Simulation summary

At the HSE06 level, silver indium selenide (AgInSe$_2$) (space group No. 166) shows a calculated direct band gap of 0.22 eV. In the lab, AgInSe2 (chalcopyrite, I-42d) shows a band gap of 1.24 eV. At the r²SCAN level, La2NbO5 (space group C2/m) shows a calculated direct band gap of 0.78 eV. According to r2SCAN+rVV10, BiGaTiS$_5$ (space group No. 33) has a calculated direct band gap of 0.87 eV. According to r²SCAN, Y2RuO6 (space group P-1) has a calculated direct band gap of 0.88 eV. At the r2SCAN+rVV10 level, HfTi2O6 (space group P321) (no spin) shows a calculated direct band gap of 3.29 eV. According to r²SCAN, ZnBe$_2$Si$_3$N$_6$ (space group No. 5) has a calculated direct band gap of 3.89 eV. At the HSE06 level, Cs$_{26}$Al$_2$P$_6$Te$_7$ (space group No. 147) shows a calculated direct band gap of 1.26 eV. At the HSE06 level, AlO(NO$_3$) (space group No. 82) shows a calculated direct band gap of 5.80 eV. According to HSE06, Ba$_4$TiIr$_2$O$_{12}$ (space group No. 166) has a calculated direct band gap of 1.89 eV. According to HSE06, YBeVO$_4$ (space group No. 11) has a calculated direct band gap of 3.13 eV. At the r2SCAN+U level, NbMoO$_4$ (space group No. 109) shows a calculated direct band gap of 1.66 eV. According to HSE06, MnFeF$_5$ (space group No. 15) has a calculated direct band gap of 2.89 eV, a mass density of 3.67 g/cm³ and an energy relative to competing phases of 19 meV per atom.